Simulation summary

| compound | symmetry | system | functional | result |
|---|---|---|---|---|
| Ta3Cr | P4/mmm | +2% biaxial strain in the (100) plane | r2SCAN+SOC | density of states within about 0.2 eV of the Fermi level 1.152 states/eV per atom; mean Fermi velocity 4.146 10⁵ m/s; energy relative to the unstrained cell 9.254 meV/atom; mean in-plane stress, positive in tension 5.040 GPa |
| SnGe | P6<sub>3</sub>mc | +0.5% uniaxial strain along [0001] | DFT (r2SCAN) | density of states within about 0.2 eV of the Fermi level 0.017 states/eV per atom; energy relative to the unstrained cell 0.194 meV/atom; uniaxial stress, positive in tension 0.590 GPa |
| SrNiZnAl<sub>2</sub> | I4mm | - | optB88-vdW | density of states within about 0.2 eV of the Fermi level 0.619 states/eV per atom |
| TiAl<sub>2</sub>Si | I4/mmm | - | TM | density of states within about 0.2 eV of the Fermi level 0.443 states/eV per atom; mean Fermi velocity 3.869 10⁵ m/s; Drude plasma energy (mean over directions) 3.747 eV; Drude plasma energy (in the basal plane) 3.684 eV; Drude plasma energy (along c) 3.871 eV; resistivity times mean free path, ρλ (mean over directions) 15.28 10⁻¹⁶ Ω m² |
| hcp In | P63/mmc | started as Cmcm | DFT (r2SCAN) | density of states within about 0.2 eV of the Fermi level 0.443 states/eV per atom; mean Fermi velocity 14.34 10⁵ m/s |
| La<sub>2</sub>Ag<sub>2</sub>SbP | P-6m2 | - | HISS | density of states within about 0.2 eV of the Fermi level 0.730 states/eV per atom |
| TaHfMo<sub>2</sub>P<sub>4</sub> | Amm2 | on the lattice of TaNbMo2P4 | hybrid DFT (HSE06) | density of states within about 0.2 eV of the Fermi level 0.218 states/eV per atom |
| Hf<sub>2</sub>GeN | P6<sub>3</sub>/mmc | on the lattice of Ti2GeN | DFT (PBEsol) | density of states within about 0.2 eV of the Fermi level 0.285 states/eV per atom |
| Hf<sub>2</sub>Mo | I4/mmm | on the lattice of Nb2Mo | DFT (r2SCAN) | density of states within about 0.2 eV of the Fermi level 1.250 states/eV per atom; mean Fermi velocity 3.778 10⁵ m/s; Drude plasma energy (mean over directions) 5.927 eV; Drude plasma energy (in the basal plane) 6.456 eV; Drude plasma energy (along c) 4.694 eV; resistivity times mean free path, ρλ (mean over directions) 6.409 10⁻¹⁶ Ω m² |
| C54-TiSi<sub>2</sub> | - | - | HISS | density of states within about 0.2 eV of the Fermi level 0.257 states/eV per atom |
| Sc<sub>2</sub>MnIr<sub>2</sub>Sn | P-3m1 | - | v2-sregTM | density of states within about 0.2 eV of the Fermi level 0.404 states/eV per atom; spin polarisation near the Fermi level 26.03 %; largest spin moment on one atom 3.696 μB |
| Ni2PtPd | P4/mmm | - | hybrid DFT (HSE06) | density of states within about 0.2 eV of the Fermi level 0.347 states/eV per atom; spin polarisation near the Fermi level -45.55 %; shear modulus (Hill average) 53.37 GPa; Young's modulus (Hill average) 145.2 GPa; elastic constant C11 190.1 GPa; elastic constant C12 176.2 GPa |
| MgHgS2 | I41/amd | - | DFT (PBEsol) | density of states within about 0.2 eV of the Fermi level 0.144 states/eV per atom |
| HfTaB<sub>2</sub> | Amm2 | - | rSCAN | density of states within about 0.2 eV of the Fermi level 0.293 states/eV per atom; mean Fermi velocity 6.059 10⁵ m/s |
| Hf<sub>6</sub>PtAl<sub>2</sub> | P-62m | -1% biaxial strain in the (11-20) plane | DFT (PBEsol) | density of states within about 0.2 eV of the Fermi level 0.843 states/eV per atom; energy relative to the unstrained cell 2.815 meV/atom; mean in-plane stress, positive in tension -2.299 GPa |
| Ti<sub>2</sub>WNi | P4/mmm | - | r2SCAN+rVV10 | density of states within about 0.2 eV of the Fermi level 0.848 states/eV per atom; mean Fermi velocity 3.558 10⁵ m/s |